At the HSE06 level, an atomically thin sheet of Ge2SbAlS5 (-0.8% biaxial strain in its plane) shows a calculated lowest direct bandgap of 1.041 eV.
According to r2SCAN, trigonal Pb3Se2Te [P-3m1] has a calculated lowest direct bandgap of 0.823 eV.
According to PBEsol, AgLaNb2O7 [I-4m2] has a calculated lowest direct bandgap of 0.888 eV.
At the PBEsol level, tetragonal NaAg2PS4 [I-42m] shows a calculated lowest direct bandgap of 1.901 eV.